1. Sn2PbSrO6 in Pmn21: PBE theoretical energy band gap 1.24 eV